{"formula": "hexagonal InAlS3", "sg": "P61", "xc": "r2SCAN, for one domain at 0 K", "unsigned longitudinal piezoelectric modulus d in the c direction [pC/N]": 2.9}